Computed values

Calculations on a single K atom adsorbed on unsupported monolayer h-BN with an O-substituted B vacancy (3 rim sites occupied by O) (at the first-order saddle point of the penetration path) with r2SCAN+rVV10 yield a shortest K-N distance of 2.72 Å and a deformation energy of the sheet of 4.85 eV.